Calculations on the (001) surface of MgO (Fm-3m) (4.2 Å film) with r2SCAN yield an electron affinity χ of 1.50 eV. In experiments on MgO (Fm-3m), the electron affinity is 1 eV. With r2SCAN, we obtain for the (11-20) surface of Y4AgHg2In (R-3m) (12.9 Å film) an average nearest-neighbor distance of 3.121 Å, an extent of the slab's atomic coordinates along the surface normal of 10.97 Å and a min. internuclear distance of 2.992 Å. With TPSS, we obtain for AlGaIn2O6 (R3) (remark: doubtful: it includes the strain energy of another functional's geometry) an In3AlO6–Ga3AlO6 mixing energy (R3 endmembers as reference) of 5.527 meV/atom. With r2SCAN, we obtain for a (110) slab of HgCdTe2 (Pmc2_1) (11.9-Å-thick slab) an average nearest-neighbor distance of 2.792 Å, an extent of the slab's atomic coordinates along the surface normal of 9.912 Å and a min. internuclear distance of 2.718 Å. Calculations on the (010) surface of Sn2Si3CGe4 (Cm) (5.8 Å film) with PBE yield a surface energy γ of 0.66 J m-2. With PET-MAD-S 1.6 (machine-learned potential), we obtain for Ge2BiSbTeSe4 (Cm) a maximum zone-centre vibrational frequency of the computational cell of 202.8 cm-1. With PBE, we obtain for Al4P3As (R3m) an effective mass of electrons of 0.33 m_0. With PBEsol, we obtain for TiMoC (P3m1) an average DOS within approximately ±0.2 eV of the Fermi level of 0.633 states/eV per atom and a mean magnitude of the group velocity on the Fermi surface of 2.082 10⁵ m/s. Calculations on a (100) slab of TaGaSr2O6 (I4/m) (5.5-Å-thick slab) with PBEsol yield a valence band maximum below the vacuum level of 5.03 eV. With PBEsol, we obtain for the (110) surface of Fe3NiB2 (Fmm2) (5.4 Å film) an electron work function of 4.47 eV. With PBE, we obtain for the V_Co[0] defect in CoRh (P-6m2) (supercell of 36 atoms) an average outward relaxation of the first-neighbor shell around the defect of 0.002 Å and a maximum host-atom displacement Δr_max of 0.043 Å. With PBEsol, we obtain for a (110) slab of D03 Fe3Si (4.0-Å-thick slab) a total magnetic moment per atom of 1.70 μB/atom.